DFT results

Compound & Space group & Case & Method & Remark & Result \\
\hline
Ti2TlC & P63/mmc & r2SCAN structure & HSE & - & ballistic conductance per area (across the (0001) plane) 0.148 ×10¹⁵ S/m²; ballistic conductance per area (across the (10-10) plane) 0.442 ×10¹⁵ S/m²; ballistic conductance per area (across the (11-20) plane) 0.421 ×10¹⁵ S/m²; ballistic conductance per area (across the (10-11) plane) 0.436 ×10¹⁵ S/m² \\
δ-tantalum nitride & - & geometry optimized at the r²SCAN level & r²SCAN & the lattice has imaginary phonons at 295 K in one or more functionals & ballistic conductance per area (across the (001) plane) 1.48 ×10¹⁵ S/m²; ballistic conductance per area (across the (110) plane) 1.65 ×10¹⁵ S/m²; ballistic conductance per area (across the (111) plane) 1.68 ×10¹⁵ S/m² \\